Computed values

[HSE06] Be2N3H3B2F4 [P3, no. 143] (remark: or more): HSE06-calculated hole mass mh along the highest-mass direction = 50 m₀
[HSE06] Ag3Cr7O12 [P63/mcm], carriers: holes (remark: or more, without spin-orbit coupling): HSE06-calculated hole mass mh along the highest-mass direction = 50 m₀
[HSE06] CuCaO2 [P4/mmm, no. 123] (remark: or more, without spin-orbit coupling): HSE06-calculated hole mass mh along the highest-mass direction = 50 m₀